First-principles data

HSE12s run on Mg3Si2 (P43212), (100) surface, 10.4 Å film (remark: doubtful: it includes the strain energy of another functional's geometry) finished: specific surface energy = 0.71 J/m^2